ωB97M-V//r2SCAN+rVV10 predicts that the reaction Hf(NMe2)4 → HfC8H24N4(H)* (in which the surface's O-H bond parts, with what it took from the surface in brackets; Hf(NMe2)4 = tetrakis(dimethylamido)hafnium) at a full inhibitor layer of pyrrole (bound by pyrrole + OH* → C4H4N* + H2O; 3.3 per nm²), less one molecule per cell, on amorphous HfO2 with 6.7 OH per nm² (1.19 nm² cell) (remark: not checked against measurements; a product has no bond to the surface, and might desorb; one patch of a glass that a learned potential made) has a reaction energy (from the separated reactants to the adsorbed products) of -1.90 eV. RPBE//rev-vdW-DF2 predicts that *CFO → *CF + *O over W(110) (remark: not checked against measurements) has a reaction energy (each species adsorbed separately) of -1.72 eV. r2SCAN+rVV10 gives the reaction Ru(C6H6)(chd) → C12H13Ru* + H* (by C-H scission; Ru(C6H6)(chd) = (benzene)(1,3-cyclohexadiene)ruthenium) at a full inhibitor layer of aniline (bound by aniline → C6H6N* + ½ H2; 1.9 per nm²) on clean ruthenium (0001) surface (1.57 nm² surface unit cell) (remark: not checked against measurements; a spectator ligand has slipped on or left its metal) a reaction energy (from the separated reactants to the adsorbed products) of -0.23 eV. optB88-vdW//rev-vdW-DF2 predicts that *CH₃C(CH)NC(CH₃)NC(CH₂)CH₂ → *CH₃C(C)NC(CH₃)NC(CH₂)CH₂ + *H over Cu(111) (remark: not checked against measurements) has a reaction energy (each species adsorbed separately) of 1.08 eV. r2SCAN+rVV10//rev-vdW-DF2 predicts that SiBr* + H* → HBr* + Si* on an Si-terminated tetragonal-phase MoSi₂(112) slab (remark: not checked against measurements; the surface itself rearranges) has a reaction energy (each species adsorbed separately) of 1.43 eV. rev-vdW-DF2 predicts that *CH₃CHCH → *CH₃CCH + *H over Mo(110) (remark: not checked against measurements) has a reaction energy (each species adsorbed separately) of -1.19 eV. optB88-vdW//rev-vdW-DF2 gives N₂H₄* + F* -> NH₂NH* + HF* on Rh (111) (remark: not checked against measurements) a reaction energy (each species adsorbed separately) of -0.15 eV. HSE06-D3(BJ)//r2SCAN+rVV10 predicts that the reaction SiH3Me → SiCH5* + H* (SiH3Me = methylsilane) on dried amorphous SiO₂ with 1.4 × 10¹⁴ free OH/cm² and strained, exposed surface Si (1.45 nm² surface unit cell) (remark: not checked against measurements; one patch of a glass that a learned potential made; the slab has a lower form) has a reaction energy (from the separated reactants to the adsorbed products) of -1.59 eV. rev-vdW-DF2 predicts that the reaction (Cp)* → cyclo[CCHCHCHCH]* + H* on Co/Si-terminated CoSi(100) (remark: not checked against measurements) has a reaction energy (each species adsorbed separately) of 0.32 eV. r2SCAN+rVV10//rev-vdW-DF2 gives CH₂C(CH)CH₂(a) → CH₂C(CH)CH(a) + H(a) on the (110) face of CsCl-prototype RuSi terminated by both Ru and Si (remark: not checked against measurements) a reaction energy (each species adsorbed separately) of 0.41 eV. HSE06-D3(BJ)//r2SCAN+rVV10 gives the reaction O-H* + MoOCl4 → O-MoOCl3* + HCl at a full inhibitor layer of aniline (bound by aniline + OH* → C6H6N* + H2O; 4.5 per nm²), less one molecule per cell, on OH-terminated amorphous Al₂O₃ (7.2 OH nm⁻²) (1.11 nm² surface unit cell) (remark: not checked against measurements; one patch of a glass that a learned potential made; the slab has a lower form) a reaction energy (from the separated reactants to the separated products) of 0.56 eV. HSE06-D3(BJ)//r2SCAN+rVV10 predicts that the reaction HfCp(NMe2)3 → Hf(C5H5)(NMe2)2* + NMe2* (HfCp(NMe2)3 = (cyclopentadienyl)tris(dimethylamido)hafnium) on amorphous WO₃ with an OH density of 4.1 nm⁻², as a model of native W oxide (1.46 nm² surface unit cell) (remark: not checked against measurements; one patch of a glass that a learned potential made) has a reaction energy (from the separated reactants to the adsorbed products) of -1.78 eV. optB88-vdW//rev-vdW-DF2 predicts that the reaction Al(N(CH3)2)2(iPr-amd)* → Al(N(CH3)2)2* + iPr-amd* on Al-terminated θ-CuAl2(001) (iPr-amd: N,N'-diisopropylacetamidinate) (remark: this method puts whole depositions too far uphill) has a reaction energy (each species adsorbed separately) of -0.34 eV. ωB97M-V//r2SCAN+rVV10 gives the reaction [C5H7O2]* + Hf(NO3)4 → NO3* + [C5H7O2]Hf(NO3)3 at a full inhibitor layer of acetylacetone (enol) (bound by Hacac + NH2* → C5H7O2* + NH3; 3.4 per nm²), less one molecule per cell, on non-crystalline Si₃N₄ with 4.3 surface NH₂ and 4.3 surface NH per square nanometer (1.16 nm² surface unit cell) (remark: not checked against measurements; its edge-sharing tetrahedra may be unusually reactive; one patch of a glass that a learned potential made; the separated products may be too high; the slab has a lower form) a reaction energy (from the separated reactants to the separated products) of -0.31 eV. rev-vdW-DF2//r2SCAN+rVV10 predicts that the reaction SiHSiH3(g) + H* → SiH2(SiH3)* (insertion in a surface bond) at a surface Si atom on H-terminated Si(001)-(2×1) (surface cell area 2.36 nm²) (remark: not checked against measurements; a structure isn't fully relaxed) has a reaction energy (from the separated reactants to the product) of -2.81 eV. r2SCAN+rVV10//rev-vdW-DF2 predicts that the reaction SiH3Br* → SiH2Br* + H* on Si-terminated tetragonal WSi2(112) (remark: not checked against measurements) has a reaction energy (each species adsorbed separately) of -1.35 eV. r2SCAN+rVV10//rev-vdW-DF2 predicts that the surface dissociation step CH₃NH* + * → CH₃N* + H* on N/Ti-terminated TiN(100) (remark: not checked against measurements) has a reaction energy (each species adsorbed separately) of 0.90 eV. RPBE//rev-vdW-DF2 predicts that the reaction Nb(N(CH3)2)5* → Nb(CH3NCH2)(N(CH3)2)4* + H* on Si-terminated NbSi2(10-12) (remark: this method puts whole depositions too far uphill) has a reaction energy (each species adsorbed separately) of 0.17 eV. optB88-vdW//rev-vdW-DF2 predicts that the dissociation step *CH₂C → *CH₂ + *C on the (211) facet of Ir (remark: not checked against measurements) has a reaction energy (each species adsorbed separately) of 0.01 eV. optB88-vdW//rev-vdW-DF2 gives the elementary step NH₂NH* → NH₂N* + H* on the N-terminated (101̄1) surface of ε-phase TaN (remark: not checked against measurements) a reaction energy (each species adsorbed separately) of -0.84 eV. rev-vdW-DF2 gives SiH₂* ⟶ SiH* + H* at the Ni-terminated (100) facet of δ-phase Ni₂Si (lattice constants b < a < c) (remark: not checked against measurements) a reaction energy (each species adsorbed separately) of 0.03 eV. r2SCAN+rVV10//rev-vdW-DF2 gives *CF₂O → *CF₂ + *O over Co(0001) (remark: not checked against measurements) a reaction energy (each species adsorbed separately) of -0.23 eV. r2SCAN+rVV10 predicts that the etch step *ReF2 + *F → ReF3(g) (the Re is an adatom, and takes F from the terrace) on Re(0001) with 1.0×10¹⁴ F/cm² on its terrace (surface unit cell of 1.05 nm²) (remark: not checked against measurements; the open-shell product is less sure) has a reaction energy (to the separated products) of 5.17 eV and a desorption energy of the gaseous product of 5.13 eV. optB88-vdW//rev-vdW-DF2 gives dissociation of adsorbed Ti(CH₃)Cl into adsorbed Ti(CH₃) and an adsorbed Cl atom on Al-terminated γ-TiAl(110) (remark: this method puts whole depositions too far uphill) a reaction energy (each species adsorbed separately) of 0.92 eV.